| crystal | space group | case | theory | remark | substitution energy [eV] |
|---|---|---|---|---|---|
| RbK3Au2P2 | Pm | Sr substituting for K (site 2 of 3), 1 in 12 | r2SCAN meta-GGA | doubtful | 0.3 |
| Rb2NaHgF6 | I4/m | Cs substituting for Rb, 1 in 6 | vdW-DF3-opt1 | doubtful: it includes the strain energy of another functional's geometry | -0.1 |